Computed values

1. 4H-SiC, Cr substituting for C, 4H polytype, quasi-cubic (k) C site, charge +1, 3 unpaired electrons, Cr relaxed off the site, like an interstitial beside a vacancy, no free-carrier scattering, averaged over directions: r²SCAN + T-matrix and Boltzmann transport (remark: this method missed its lab check on dopants that give free carriers; the defect's scattering is probably a little low; leaves out scattering by the defect's spin or reorientation) threshold defect concentration (10% decrease in lattice thermal conductivity κ_lat, 300 K) 2e+18 per cm³, threshold defect concentration (50% decrease in lattice thermal conductivity κ_lat, 300 K) 3.7e+19 per cm³